Calculated properties

Q: What does r2SCAN give for Ag1 Bi2 O8 Ru1 in Cmmm, No. 65?
A: The volume is 13.0 Å³ per atom.

Task: estimate the r2SCAN+rVV10 result for Al2 Cl8 K1 Tl1 in R3̄, No. 148.
Answer: electron effective mass 3.00 electron masses

Task: estimate the r2SCAN result for B1 Si3 V5 in P6₃/mcm, No. 193.
Answer: resistivity times mean free path along worst axis 17.8 ×10⁻¹⁶ Ω m²

Q: What does r2SCAN give for CaGa2Ge in Pnma?
A: The volume is 21.2 Å³ per atom.

Q: What does r2SCAN give for Sr2Rh2ZnGa in Ibam?
A: The mean Bader charge (Sr) is 1.27 e, the mean Bader charge (Rh) is -1.46 e, the mean Bader charge (Zn) is 0.10 e and the mean Bader charge (Ga) is 0.28 e.

Q: What does r2SCAN give for VPd3Cu2 in P4/mmm?
A: The magnetic moment is 0.00 μB per atom.

Q: What does r2SCAN+U give for CeMoBO6 in P21/c?
A: The electrons per atom (filled shells, B 2p) is 1.1, the band centre from the valence band top (filled shells, B 2p) is -7.64 eV, the electrons per atom (filled shells, O 2p) is 4.8 and the band centre from the valence band top (filled shells, O 2p) is -4.69 eV.

Task: estimate the r2SCAN result for Fe4 Nb1 V1 in F4̄3m, No. 216.
Answer: reflectance (450 nm) 55 %, reflectance (550 nm) 58 %, reflectance (633 nm) 61 % and reflectance (650 nm) 62 %

Q: What does r2SCAN give for TiTaW3 in Cm?
A: The formation energy is -0.06 eV per atom.

Task: estimate the r2SCAN+rVV10 result for F12 P4 Pd1 in I4̄3m, No. 217.
Answer: volume 15.4 Å³ per atom

Q: What does r2SCAN give for Ge3 Ir2 La3 in Cmcm, No. 63?
A: The mean Bader charge (La) is 1.46 e, the mean Bader charge (Ir) is -1.41 e and the mean Bader charge (Ge) is -0.52 e.

Q: What does r2SCAN give for Mg2 Sn3 Y1 in Cmmm, No. 65?
A: The elastic constant (C44) is 12.8 GPa, the elastic constant (C55) is 24.1 GPa and the elastic constant (C66) is 27.5 GPa.

Task: estimate the r2SCAN+U result for Ag5 Cu3 H1 O16 P4 in C2/c, No. 15.
Answer: magnetisation 0.034 T

Task: estimate the r2SCAN result for EuScGe2O7 in C2.
Answer: electron mass (at 22° from the normal to the ab plane) 12 m_e and electron mass (along b) 18 m_e

Q: What does r2SCAN+rVV10 give for Bi2 Cd1 Sn1 in I4̄2d, No. 122?
A: The shear modulus is 14.1 GPa, the Young's modulus is 37.3 GPa, the Poisson ratio is 0.33, the density is 7.18 g/cm³, the hydrostatic bulk modulus is 36.1 GPa and the universal anisotropy index is 0.93.

Task: estimate the r2SCAN result for Ga1 La1 Si1 in Pmma, No. 51.
Answer: unscreened plasma energy of free electrons 3.11 eV, least unscreened plasma energy over polarisations 2.20 eV, lowest plasmon 13.34 eV, plasmonic quality −ε1/ε2 at 633 nm 0.11, sunlight absorbed by an opaque piece 44 % and daylight through a 10 nm film 29 %